Simulation summary

We ran GGA-PBE on VRuO3 [R3c] and found that its maximum spin magnetic moment on a single atom is 1.118 Bohr magnetons. When WMoO6 [P21/m] (-1% biaxial strain in the (001) plane) is calculated with rVV10, the longest center-to-vertex distance in the Mo coordination polyhedron is 2.094 Å and the relative change in the (001) interplanar spacing is 1.599 %. We ran MACE-MPA-0 (machine-learned potential) on CoZnO2 [R-3m] (started as R-3m) (remark: not the ground state) and found that its V/N is 10.2 Å^3/atom. When ThCr2Si2-type LaCo2P2 [I4/mmm] is calculated with vdW-DF-C09, the enthalpy of formation is -1.04 eV atom⁻¹. When Rh3PtNi2Al6 [P4mm] is calculated with PET-OMat-S (machine-learned potential), the elastic constant C44 is 102.6 GPa, the VRH Poisson's ratio is 0.325, the speed of sound (longitudinal, polycrystalline) is 5.743 km s⁻¹, the vt (polycrystal) is 2.922 km s⁻¹ and the Debye temperature derived from elastic moduli is 412.1 K. When MgZr [P-6m2] is calculated with r²SCAN, the frequency of the lowest Γ-point optical mode (negative values denote imaginary frequencies) is 111.1 cm-1. When LuYOsAg [F-43m] is calculated with r²SCAN, the electronic density of states near the Fermi level (within about 0.2 eV) is 0.507 states/eV per atom and the mean carrier speed at the Fermi energy is 6.215 10⁵ m/s. When LaY [P-6m2] is calculated with GGA-PBE, the V/N is 35.1 Å^3/atom. When an ultrathin sheet of AgSbBr4 is calculated with GGA-PBEsol (remark: doubtful), the hole effective mass (harmonic mean over directions) is 0.995 mₑ. When AgPd2FeO4 [C2/m] is calculated with CHGNet 0.3.0 (machine-learned potential), the G_VRH is 22.33 GPa, the E_Hill is 60.62 GPa, the VRH Poisson's ratio is 0.357, the speed of sound (longitudinal, polycrystalline) is 3.916 km s⁻¹, the vt (polycrystal) is 1.846 km s⁻¹ and the Debye temperature derived from elastic moduli is 256.9 K. When Pb7Sn [P3m1] is calculated with GGA-PBEsol, the ρ_calc is 8.063 g/cm3, the mean nearest-neighbour (NN) spacing is 2.950 Å, the a is 4.829 Å, the lattice constant c is 16.00 Å and the mean bond length between the Pb site and its 4 nearest neighbours is 2.978 Å. We ran SevenNet-l3i5 (machine-learned potential) on YScTa2O8 [P2] and found that its V/N is 12.6 Å^3/atom. When an ultrathin sheet of WS2 (on the lattice of WSe2) is calculated with PBE0@PBE, the IP is 6.04 eV. We ran GGA-PBEsol on Si4GeSn3 [Cm] (-4.5% biaxial strain in the (001) plane) and found that its calculated band gap is 0.00 eV. We ran GGA-PBE on HfNbN2 [P4/mmm] and found that its enthalpy of formation is -1.33 eV atom⁻¹. When an ultrathin sheet of WVTe4 is calculated with GGA-PBEsol, the work function Φ is 4.90 eV. When AlAs (-1.6% biaxial strain in the (110) plane) is calculated with PBE0@PBE, the calculated direct gap Eg,dir is 3.536 eV. In experiments on unstrained AlAs (zinc blende, F-43m), the smallest direct gap is 3.03 eV (300 K). When Ga2TeSe [P63mc] is calculated with PBE+D3(BJ), the elastic constant C13 is 11.16 GPa, the elastic constant C33 is 37.55 GPa, the elastic constant C44 is 9.13 GPa and the VRH Poisson's ratio is 0.254. We ran PBE0@PBE on Ge3SSeTe [Cm] (+2.25% shear strain between [010] and [001]) and found that its calculated direct gap Eg,dir is 1.470 eV. When HfAg [P4/nmm] is calculated with rVV10, the calculated band gap is 0.00 eV. We ran GGA-PBEsol on cubic antiperovskite Ba3NAs (+0.5% uniaxial strain along [111]) (remark: without LO-TO splitting) and found that its highest-frequency Γ mode without LO–TO splitting is 118 cm-1. We ran MACE-MPA-0 (machine-learned potential) on TaNb3S8 [Cmmm] and found that its V/N is 20.4 Å^3/atom. When Li2HfMoO4 [P-6m2] is calculated with GGA-PBEsol, the electronic density of states near the Fermi level (within about 0.2 eV) is 0.647 states/eV per atom. When Hg6S3Te2Se [P31m] is calculated with GGA-PBE (remark: doubtful), the V/N is 30.7 Å^3/atom.